First-principles data

glassy GeO<sub>2</sub>, reaction Ge-O + HCl → Ge-Cl + H-O of one molecule with one Ge-O bond, at one 1.74 Å bond picked as typical, with the attacked Ge bonded to 4 O, and the leaving O to 2 Ge at an angle of 126° to the bond, with the molecule beside it, before it reacts by r2SCAN+rVV10 (remark: a learned potential made the glass) → distance from the attacked Ge to the leaving O 1.76 Å, distance from the attacked Ge to the molecule's Cl 3.72 Å, distance from the molecule's Cl to the transferred H 1.30 Å, distance from the leaving O to the transferred H 1.98 Å